First-principles data

1. OH-terminated amorphous HfO2 (6.7 OH nm⁻²), pentakis(dimethylamido)tantalum adsorbed, A = 1.19 nm² per cell: rev-vdW-DF2//r2SCAN+rVV10 (remark: not checked against measurements; a lower, reacted state exists; one patch of a glass that a learned potential made) E_ads of the molecule (negative = bound) -1.08 eV
2. non-crystalline Si3N4 with 4.3 surface NH2 and 4.3 surface NH per square nanometer, RuO4 adsorbed on a full inhibitor layer of 2,2,6,6-tetramethyl-3,5-heptanedione (enol) (bound by Hthd + NH2* → C11H19O2* + NH3; 1.7 per nm²), less one molecule per cell,, A = 1.16 nm² per cell: rev-vdW-DF2//r2SCAN+rVV10 (remark: not checked against measurements; one patch of a glass that a learned potential made; the reference layer relaxed to a lower form; the slab has a lower form) E_ads of the molecule (negative = bound) -0.67 eV
3. bare Cu(111), tricarbonyl(2,3-dimethylbutadiene)ruthenium adsorbed on a full inhibitor layer of acetylacetone (enol) (bound by Hacac → C5H7O2* + ½ H2; 2.7 per nm²), less one molecule per cell,, 1.48 nm² cell: rev-vdW-DF2//r2SCAN+rVV10 (remark: not checked against measurements; the inhibitors move aside, over an unknown barrier) E_ads of the molecule (negative = bound) -0.81 eV
4. bare (110) face of tungsten, dichlorobis(cyclopentadienyl)hafnium adsorbed on a full inhibitor layer of butanethiol (bound by BuSH → C4H9* + S* + ½ H2; 2.7 per nm²), A = 1.48 nm² per cell: rev-vdW-DF2//r2SCAN+rVV10 (remark: not checked against measurements) E_ads of the molecule (negative = bound) -0.78 eV
5. OH-terminated amorphous Al2O3 (7.2 OH nm⁻²), bis(ethylbenzene)molybdenum adsorbed on a full inhibitor layer of butylphosphonic acid (bound by BuPO3H2 + OH* → PC4H10O3* + H2O; 5.4 per nm²), A = 1.11 nm² per cell: r2SCAN+rVV10 (remark: not checked against measurements; crowded by its periodic images; one patch of a glass that a learned potential made; the reference layer relaxed to a lower form; the slab has a lower form) E_ads of the molecule (negative = bound) -0.78 eV
6. bare Mo(110), tricarbonyl(cycloheptatriene)molybdenum adsorbed on a full inhibitor layer of pyridine (bound by pyridine → C5H4N* + ½ H2; 4.6 per nm²), less one molecule per cell,, 1.54 nm² cell: rev-vdW-DF2//r2SCAN+rVV10 (remark: not checked against measurements) E_ads of the molecule (negative = bound) -0.67 eV
7. bare Ru(0001), Hf(NO3)4 adsorbed on a full inhibitor layer of acetylacetone (enol) (bound by Hacac → C5H7O2* + ½ H2; 2.5 per nm²), 1.57 nm² cell: rev-vdW-DF2//r2SCAN+rVV10 (remark: not checked against measurements; it binds more strongly between the inhibitors; the adsorbed precursor is ionized, so this holds only at about one per cell) E_ads of the molecule (negative = bound) -0.90 eV
8. bare TiN(100) slab, (1-ethyl-1,4-cyclohexadiene)(ethylbenzene)ruthenium adsorbed on a full inhibitor layer of 3-hexyne (bound by hexyne → C6H9* + ½ H2; 2.8 per nm²), A = 1.78 nm² per cell: r2SCAN+rVV10 (remark: not checked against measurements) E_ads of the molecule (negative = bound) -0.85 eV
9. OH-terminated amorphous SiO2 (4.1 OH nm⁻²), MoF6 adsorbed on a full inhibitor layer of butylphosphonic acid (bound by BuPO3H2 + OH* → PC4H10O3* + H2O; 3.4 per nm²), less one molecule per cell,, A = 1.45 nm² per cell: r2SCAN+rVV10 (remark: not checked against measurements; includes a rearrangement of the surface; one patch of a glass that a learned potential made; the slab has a lower form) E_ads of the molecule (negative = bound) -1.09 eV
10. amorphous TiO2 with 4.1 OH per nm², H2O adsorbed on a full inhibitor layer of trimethoxy(propyl)silane (bound by Si(nPr)(OMe)3 + H* → SiC5H13O2* + CH4O; 2.0 per nm²), 1.46 nm² cell: HSE06-D3(BJ)//r2SCAN+rVV10 (remark: r2SCAN+rVV10 missed its lab check on layers' densities and losses; one patch of a glass that a learned potential made; the reference surface relaxed to a lower form) E_ads of the molecule (negative = bound) -0.80 eV
11. Cu2O(100) with 5.6 bridging OH per 100 Å² (model for the native oxide on copper), tetrakis(dimethylamido)hafnium adsorbed on a full inhibitor layer of bis(dimethylamino)dimethylsilane (bound by SiMe2(NMe2)2 + H* → SiC4H12N* + C2H7N; 1.4 per nm²), A = 1.43 nm² per cell: r2SCAN+rVV10 (remark: not checked against measurements) E_ads of the molecule (negative = bound) -1.03 eV
12. bare C54-TiSi2(001), dicarbonyl(methylcyclopentadienyl)(nitrosyl)molybdenum adsorbed, 1.57 nm² cell: RPBE//r2SCAN+rVV10 (remark: not checked against measurements; the adsorbed molecule has a nearly broken bond; the slab has a lower form) E_ads of the molecule (negative = bound) -1.58 eV
13. hydroxylated monoclinic ZrO2(-111) with 4.5 bridging OH nm⁻², bis(ethylcyclopentadienyl)ruthenium adsorbed on a full inhibitor layer of (dimethylamino)trimethylsilane (bound by SiMe3(NMe2) + H* → SiC3H9* + C2H7N; 3.0 per nm²), A = 1.33 nm² per cell: r2SCAN+rVV10 (remark: not checked against measurements) E_ads of the molecule (negative = bound) -0.59 eV
14. bare (111) face of platinum, tricarbonyl(trimethylenemethane)ruthenium adsorbed on a full inhibitor layer of ethanol (bound by EtOH → C2H5O* + ½ H2; 4.2 per nm²), A = 1.67 nm² per cell: rev-vdW-DF2//r2SCAN+rVV10 (remark: not checked against measurements; the reference layer relaxed to a lower form) E_ads of the molecule (negative = bound) -0.38 eV
15. bare Ge(100), with buckled dimers (p(2×2)), SiH2Cl2 adsorbed, 1.28 nm² cell: HSE06-D3(BJ)//r2SCAN+rVV10 (remark: not checked against measurements) E_ads of the molecule (negative = bound) -0.67 eV
16. a-WO3 with 4.1 OH/nm² (W native oxide model), RuO4 adsorbed, A = 1.46 nm² per cell: optB88-vdW//r2SCAN+rVV10 (remark: not checked against measurements; one patch of a glass that a learned potential made) E_ads of the molecule (negative = bound) -0.69 eV